DFT results

| Compound | Space group | System | Functional | Remark | Result | measured |
|---|---|---|---|---|---|---|
| Sc5SiTe4 (110) | #87 | - | r2SCAN+rVV10 | - | workfunction 3.38 eV | - |
| CuMgInTe3 | #8 | - | HSE06 | - | computed direct band gap 1.42 eV; computed band gap with SOC 1.23 eV | - |
| Mg13Ir3 | R-3c | (01-12) surface | r²SCAN | perhaps lowered by a distortion | γ_surf 0.95 J/m^2 | - |
| wolframite-type manganese molybdate | - | - | HSE06 | - | computed direct band gap 2.94 eV; crystallographic density D_x 5.19 g/cm³; formation energy ΔE_cp relative to the most competing phases 28 meV per atom | MnMoO4 (α, C2/m): density = 4.05 g/cm³ (297 K, pycnometry) |
| Co6Al5Si | Cmmm | - | r²SCAN | - | E_form -0.54 eV atom⁻¹ | - |
| Sc3SbTe3 (210) | #221 | - | r2SCAN+rVV10 | - | γ_surf 0.69 J/m^2 | - |
| Sc2GeSe | #166 | - | Boltzmann equation in r2SCAN | without scattering by electrons; metallic, and in good metals electrons carry most of the heat; the lattice part leaves out scattering by electrons, so may be too high | electronic thermal conductivity at room temperature from the Wiedemann–Franz law (r2SCAN) 29.00 W/m-K; lattice thermal conductivity anisotropy ratio κ_max/κ_min at room temperature (BTE, r2SCAN) 1.08; lattice thermal conductivity along the least conductive direction at room temperature (BTE, r2SCAN) 13.90 W/m-K; Tr(κ_L)/3 (r2SCAN, T = 300 K) 14.6 W/m-K | - |
| Nb3Mo3SnGe | R3 | - | r²SCAN | - | computed electronic band gap 0.00 eV | - |